First-principles data

Compound; Space group; System; Theory; ΔE_f [eV]
HgZn4Se2Te3; Cm; neutral Se vacancy (next to 1 Hg and 3 Zn), 30-atom cell, from the pure elements; PBEsol; 1.70